Within DFT-PBE, a sheet of FeOCl (remark: not the ground state) is found to have a net magnetic moment μ of 1.59 μ_B/atom.
Within MACE-MPA-0 (machine-learned potential), ordered Ba0.5Sr0.5HfO3 (space group Fm-3m, no. 225) is found to have an arithmetic mean of the Voigt and Reuss shear moduli of 98.65 GPa, a Hill Young's modulus E_H of 246.1 GPa, a Poisson's ratio (Voigt–Reuss–Hill average) of 0.247, a speed of sound (longitudinal, polycrystalline) of 6.158 km/s, an isotropic aggregate V_S of 3.569 km/s and an elastic-constant Debye temperature T_D of 483.2 K.
Within DFT-PBEsol, A15 V3Sn is found to have a calculated energy gap of 0.00 eV. Measurements on it find a band gap of 0 eV (A15, a metal, no gap).
Al4Hf3C6 (space group R-3m) (+1.5% biaxial strain in the (0001) plane) was studied in DFT-PBEsol, where its a equals 3.351 Å, its c lattice constant equals 48.34 Å, its density equals 7.582 g/cm3, its average nearest-neighbor distance equals 2.124 Å, its shortest Al nearest-neighbour distance equals 1.939 Å and its first-shell Al bond distance (max.) equals 2.166 Å.
Within DFT-PBE, Sn4Ge3C3 (space group Imm2, no. 44) is found to have an E_form of 0.64 eV/atom.
Within DFT-PBE, Fe3Co3S8 (space group R-3m) (+1.5% biaxial strain in the (0001) plane) is found to have an out-of-plane strain normal to (0001) of -1.333 %.
CuSn4As3 (space group P-6m2, no. 187) was studied in DFT-PBEsol, where its volume equals 22.7 Å³ per atom.
Within DFT-PBEsol, zincblende magnesium monosulfide is found to have an average electron effective mass of 0.25 m_0.
Ge3SnTi2O9 (space group P4/mmm, no. 123) was studied in DFT-PBEsol, where its hole effective mass m_h* harmonically averaged over directions equals 1.396 m_0.
Within DFT-PBE, Pb2ZrNbO6 (space group P4/mmm, no. 123) is found to have a DOS within ~0.2 eV of E_F of 0.334 states/eV per atom.
Sr2LaTaO6 (space group R-3, no. 148) was studied in SevenNet-l3i5 (machine-learned potential), where its arithmetic mean of the Voigt and Reuss shear moduli equals 46.37 GPa, its Hill Young's modulus E_H equals 122.7 GPa, its elastic tensor component C11 equals 205.4 GPa, its elastic tensor component C12 equals 97.38 GPa, its elastic tensor component C13 equals 68.13 GPa and its elastic tensor component C33 equals 172.1 GPa.
Within DFT-r2SCAN, ScCu2InO4 (space group C2/m) (+3% biaxial strain in the (010) plane, other dimensions held) (remark: doubtful) is found to have a hole effective mass m_h* harmonically averaged over directions of 4.069 m_0.
ZrSiSe4 (space group P-4m2, no. 115) (at 0.5 GPa) was studied in DFT-PBEsol, where its volume equals 22.1 Å³ per atom.
Within r2SCANh, HgV2P4O14 (space group P-1, no. 2) is found to have a calculated energy gap of 1.62 eV.
Within BLYP, CaZrP2 (space group R-3m, no. 166) is found to have a DOS within ~0.2 eV of E_F of 0.137 states/eV per atom, an arithmetic mean of the Voigt and Reuss shear moduli of 51.18 GPa, a Hill Young's modulus E_H of 125.0 GPa, an elastic tensor component C11 of 143.8 GPa, an elastic tensor component C12 of 37.66 GPa and an elastic tensor component C13 of 44.61 GPa.
Nb3Mn2CoB (space group Fd-3m, no. 227) was studied in DFT-PBE, where its largest atomic spin magnetic moment equals 2.120 μB.
Within DFT-PBE, NaGaBiI (space group P6_3mc, no. 186) is found to have a volume of 45.2 Å³ per atom.
Within DFT-r2SCAN, LiSbOS (space group R3m, no. 160) is found to have an average electron effective mass of 0.51 m_0.
Within DFT-PBE, NbO2 (space group I41/a) is found to have a volume of 11.9 Å³ per atom.
Within DFT-r2SCAN, A15 V3Pb is found to have a DOS within ~0.2 eV of E_F of 1.172 states/eV per atom.
Within DFT-PBE, Fe4PtNi5 (space group P2/m) (-1.5% biaxial strain in the (100) plane) is found to have a calculated energy gap of 0.00 eV.
Si2CO6 (space group C2, no. 5) was studied in PBE0@PBE, where its calculated energy gap equals 9.02 eV.
Within PET-OMat-S (machine-learned potential), MnFe2Ni9 (space group P-3m1, no. 164) is found to have an elastic tensor component C44 of 81.21 GPa.
Within PBE+D3(BJ), Ba2CdSnH8 (space group P4mm, no. 99) (-3% biaxial strain parallel to (001), zero out-of-plane strain) is found to have a DOS within ~0.4 eV of E_F of 0.076 states/eV per atom, an energy relative to the unstrained structure of 8.522 meV/atom and an avg. in-plane stress (+ = tension) of -3.095 GPa.